Calculations on I hopping between interstitial positions in tantalum nitride in P-6m2, No. 187 (resting state: I_N + kicked-out N, values at the highest TS for 3D diffusion, I coordination: 2 N + 3 Ta, off-lattice host N) with r2SCAN yield a shortest I-N distance of 1.83 Å, a shortest I-Ta distance of 2.35 Å and a distance of I from the nearest ideal N site (a vacated one) of 0.71 Å. Calculations on the V_Al–I complex in titanium aluminum nitride TiAlN2 in I41/amd, No. 141 (I next to 6 N and 1 Ti, one Ti atom moved from its own site to a site of Al) with r2SCAN yield a shortest I-N distance of 2.05 Å, a shortest I-Ti distance of 2.53 Å and a distance of I from the nearest ideal Ti site (a vacated one) of 0.51 Å.